DFT results

1. F-covered GaN(0001) having three F atoms for each four uppermost Ga, ligand transfer F* + Si(CH3)4 → CH3* + SiF(CH3)3, which hands CH3 to a top Ga atom (originally bonded to 3 N and 3 F), 1.40 nm² cell: r2SCAN+rVV10 (remark: the polar slab has an unscreened field) C-Ga separation at the saddle point (bond formed in the reaction) 1.97 Å, Si-F separation at the saddle point (bond formed in the reaction) 2.33 Å, r(Si-C) at the TS, bond broken 2.68 Å, lower bound on the imaginary frequency of the first-order saddle point 120 cm-1